Within r2SCAN, Na3Li2RuO4 in C2 (remark: doubtful: the cell and its end members may not have kept one structure) is found to have a ΔE_mix vs. C2/m Li5RuO4 and C2/m Na5RuO4 of 61.72 meV atom⁻¹.